Ba3PI3 (Pm-3m); a fit to the RPA's screening (on r2SCAN's bands); screening wave vector 1.10 Å⁻¹
IrAgCs2F6 (Fm-3m, #225); a fit to the RPA's screening (on r2SCAN's bands); screening wave vector 1.37 Å⁻¹
β-Na2S2; a fit to the RPA's screening (on r2SCAN's bands); screening wave vector 1.16 Å⁻¹
Bi2CsClF6 (Imm2, #44); a fit to the RPA's screening (on r2SCAN's bands); screening wave vector 1.30 Å⁻¹
Cs2B4O7 (Fdd2, #43); a fit to the RPA's screening (on r2SCAN's bands); screening wave vector 1.36 Å⁻¹
AlGaIn2P4 (I-4, #82); a fit to the RPA's screening (on r2SCAN's bands); screening wave vector 1.21 Å⁻¹
BeZnCaN2 (P3m1, #156); a fit to the RPA's screening (on r2SCAN's bands); screening wave vector 1.42 Å⁻¹
BaAg2Te2 (Pnma); a fit to the RPA's screening (on r2SCAN's bands); screening wave vector 1.21 Å⁻¹
AlZnSbSe (Pmn21, #31); a fit to the RPA's screening (on r2SCAN's bands); screening wave vector 1.16 Å⁻¹
NaSH (P63mc, #186); a fit to the RPA's screening (on r2SCAN's bands); screening wave vector 1.11 Å⁻¹
Rb2TeI6 (Fm-3m); a fit to the RPA's screening (on r2SCAN's bands); screening wave vector 1.09 Å⁻¹
AgLi4Cl5 (I4/mmm, #139); a fit to the RPA's screening (on r2SCAN's bands); screening wave vector 1.30 Å⁻¹
VNb3B4O16 (P-4m2, #115); a fit to the RPA's screening (on r2SCAN's bands); screening wave vector 1.47 Å⁻¹
ZnSr2Si2O7 (P-421m, #113); a fit to the RPA's screening (on r2SCAN's bands); screening wave vector 1.40 Å⁻¹
InCsSBr2 (Cmce, #64); a fit to the RPA's screening (on r2SCAN's bands); screening wave vector 1.18 Å⁻¹
TlK2Cl3 (P4/mmm, #123); a fit to the RPA's screening (on r2SCAN's bands); screening wave vector 1.27 Å⁻¹
CsSbS2 (C2/c, #15); a fit to the RPA's screening (on r2SCAN's bands); screening wave vector 1.12 Å⁻¹
PbGa2Br4 (Cmmm); a fit to the RPA's screening (on r2SCAN's bands); screening wave vector 1.10 Å⁻¹
Na2KBP2 (P42/mnm, #136); a fit to the RPA's screening (on r2SCAN's bands); screening wave vector 1.09 Å⁻¹
TlRb2I3 (P-3m1, #164); a fit to the RPA's screening (on r2SCAN's bands); screening wave vector 1.09 Å⁻¹
Ga2GeSe2 (P3m1, #156); a fit to the RPA's screening (on r2SCAN's bands); screening wave vector 1.18 Å⁻¹
GaZnSe2 (P3m1, #156); a fit to the RPA's screening (on r2SCAN's bands); screening wave vector 1.20 Å⁻¹
AlNaRb2Sb2 (Ibam, #72); a fit to the RPA's screening (on r2SCAN's bands); screening wave vector 1.07 Å⁻¹
MoSnO4 (I41/a, #88); a fit to the RPA's screening (on r2SCAN's bands); screening wave vector 1.31 Å⁻¹